DFT results

Q: What does r2SCAN with HSE06 band edges give for the N self-interstitial (N_i) in 4H-aluminum nitride (P63mc) (defect formation energy minimized over growth conditions) (remark: further charges may be stable)?
A: The formation energy with Fermi level at valence band top (charge +3) is 2.70 eV, the formation energy with Fermi level at valence band top (charge +2) is 2.87 eV, the formation energy with Fermi level at valence band top (charge +1) is 3.53 eV, the formation energy with Fermi level at valence band top (charge 0) is 5.84 eV, the formation energy with Fermi level at valence band top (charge -1) is 8.62 eV and the formation energy with Fermi level at valence band top (charge -3) is 19.33 eV.

Q: What does r²SCAN give for Ca4MgAl2Si3O14(001) (P1) (terminated by O over CaSiO and, on the other side, terminated by O over Ca)?
A: The mean surface energy is 1.86 J/m² and the mean tensile surface stress averaged over directions is 0.6 N/m.

Task: estimate the r2SCAN+U result for the (112) surface of Ba3CrO5 (I4/mcm) (ending in half a plane of Ba over O).
Answer: moment within spheres of topmost atoms (Cr) 1.46 μB

Task: estimate the HSE result for the (010) surface of NaHoGeO4 (Pnma) (ending in half a plane of Na over O, from the bulk band edges) (remark: 4f levels left out).
Answer: electron affinity 1.82 eV

Q: What does r2SCAN with HSE06 band edges give for the Al self-interstitial (Al_i) in Al4TiO8 (C2/m) (remark: further charges may be stable)?
A: The unpaired electrons (charge +3) is 0.00 and the unpaired electrons (charge +2) is 1.

Q: What does DD-RSH-CAM give for Li on Mg's site in MgAl2SiN4 (I-42m) (remark: further charges may be stable)?
A: The transition level above valence band (0/-1) is 1.80 eV and the transition level below conduction band (0/-1) is 3.70 eV.

Task: estimate the r2SCAN+rVV10 result for the (100) surface of C5H10CuO6 (P21) (ending in H (out of CuH2) over O (out of CO), H (out of HO), O (out of HO), HO, C (out of CO), O, H, CuH (out of CuH2) and H, from the bulk band edges).
Answer: ionization energy 5.91 eV

Q: What does r2SCAN with HSE06 band edges give for interstitial H (H_i) in defect chalcopyrite zinc thiogallate (defect formation energy minimized over growth conditions)?
A: The formation energy with Fermi level in mid gap is 1.31 eV.

Task: estimate the HSE result for the (31-1) surface of BaAl4O7 (C2/c) (ending in O (out of AlO) over half a plane of O, Al (out of AlO) and O, from the bulk band edges).
Answer: electron affinity 2.48 eV

Task: estimate the r2SCAN+U result for a neutral Fe vacancy in CaFe3O(PO4)3 (P21/m) (site 2a at 0 0 0, Fe-rich).
Answer: change of net moment -3.8 μB

Q: What does r²SCAN give for MgSe2(001) (Pnnm) (terminated by a half-occupied layer of MgSe2 over MgSe2)?
A: The outer atoms move out from slab middle (Mg) is -0.50 Å and the outer atoms move out from slab middle (Se) is 0.03 Å.

Q: What does HSE give for an Y antisite on the Ru site (YRu) in NaYRuH6 (F-43m) (remark: further charges may be stable)?
A: The transition level above valence band (+1/0) is 3.27 eV and the transition level below conduction band (+1/0) is 0.67 eV.

Task: estimate the r2SCAN with HSE06 band edges result for substitutional F on the O site (FO) in MgZn7O8 (Cm) (lattice site 2a (0.78 0 0.67), growth environment most favourable for its incorporation).
Answer: formation energy with Fermi level in mid gap -0.27 eV

Q: What does r²SCAN give for NiNb4S8(10-11) (P63/mmc) (terminated by a half-occupied layer of S over Ni, 2 S, 2 S and 4 Nb)?
A: The work function is 5.62 eV.

Task: estimate the r2SCAN+rVV10 with HSE06 band edges result for substitutional O on the As site (OAs) in CuAu-ordered Ga2SbAs (P-4m2) (remark: further charges may be stable).
Answer: transition level above valence band (+1/-1) 0.18 eV and transition level below conduction band (+1/-1) 0.48 eV

Q: What does r²SCAN give for the (0001) surface of La3Ir2 (R-3) (ending in half a plane of La over 3 La)?
A: The surface energy is 0.87 J/m2.